At the DFT-r2SCAN level, YTl2O (P4/nmm) shows a mass per unit volume of 9.62 g/cm³, an E_hull (compound itself excluded from the hull) of 30 meV per atom, a cohesive energy of the solid of 4.47 eV/atom and a density of states at the Fermi level of 0.28 per eV per atom.

According to r²SCAN+rVV10, Ta2Si (ditantalum silicide) (I4/mcm) has a mass per unit volume of 13.57 g/cm³, an E_hull (compound itself excluded from the hull) of -5 meV per atom, a cohesive energy of the solid of 7.79 eV/atom and a density of states at the Fermi level of 0.47 per eV per atom. Measurements on Ta2Si (I4/mcm) find a density of 13.5 g/cm³ (C16).

According to r²SCAN+rVV10, Hf2N2Se (Immm) has a mass per unit volume of 8.89 g/cm³, an E_hull (compound itself excluded from the hull) of 58 meV per atom and a cohesive energy of the solid of 7.05 eV/atom.

According to DFT-PBEsol, Pd3Ti2Te4 (Cm) has a mass per unit volume of 7.11 g/cm³.

At the DFT-r2SCAN level, SrZnSi (P6_3/mmc) shows a mass per unit volume of 4.21 g/cm³ and a density of states at the Fermi level of 0.18 per eV per atom. Experiment gives SrZnSi (P63/mmc) a density of 4.13 g/cm³ (Ni2In type, direct density measurement).

According to r²SCAN+rVV10, CaBe2Si2 (C2/m) (no spin) has a mass per unit volume of 2.54 g/cm³, a cohesive energy of the solid of 4.20 eV/atom and a density of states at the Fermi level of 0.108 per eV per atom.

At the DFT-r2SCAN level, Nb2Pt3Sn3 (Imm2) shows a mass per unit volume of 10.37 g/cm³, a cohesive energy of the solid of 5.46 eV/atom and a density of states at the Fermi level of 0.26 per eV per atom.

According to DFT-r2SCAN, ErInTe2 (R-3m) has a mass per unit volume of 6.65 g/cm³ and an E_hull (compound itself excluded from the hull) of 25 meV per atom.

At the r²SCAN+rVV10 level, ordered In0.2Al0.8P (I-4) shows a mass per unit volume of 2.94 g/cm³, an E_hull (compound itself excluded from the hull) of 1 meV per atom and a cohesive energy of the solid of 4.19 eV/atom.

At the r²SCAN+rVV10 level, MgIn2Se4 (magnesium indium selenide) (R-3m) shows a mass per unit volume of 4.98 g/cm³, an E_hull (compound itself excluded from the hull) of -11 meV per atom and a cohesive energy of the solid of 3.47 eV/atom.

According to DFT-PBE, SnBr2Cl4 (C222) has a mass per unit volume of 2.16 g/cm³, an E_hull (compound itself excluded from the hull) of 18 meV per atom and a cohesive energy of the solid of 2.35 eV/atom.

At the DFT-HSE06 level, ScTiN2 (I4_1/amd) shows a mass per unit volume of 4.93 g/cm³.

At the DFT-r2SCAN level, SrNi2Sb2 (I4/mmm) shows a mass per unit volume of 7.00 g/cm³, an E_hull (compound itself excluded from the hull) of 7 meV per atom, a cohesive energy of the solid of 3.80 eV/atom and a density of states at the Fermi level of 0.46 per eV per atom.

According to DFT-r2SCAN, Li19Nb3Rh2Te5 (P4mm) has a mass per unit volume of 3.46 g/cm³, an E_hull (compound itself excluded from the hull) of 35 meV per atom, a cohesive energy of the solid of 3.12 eV/atom and a density of states at the Fermi level of 0.28 per eV per atom.

According to DFT-PBEsol, TcOsAl2 (P4/mmm) has a mass per unit volume of 10.37 g/cm³ and a density of states at the Fermi level of 0.45 per eV per atom.

According to DFT-r2SCAN, Na2Ga3N3 (P3m1) has a mass per unit volume of 4.03 g/cm³, a cohesive energy of the solid of 3.53 eV/atom and a density of states at the Fermi level of 0.213 per eV per atom.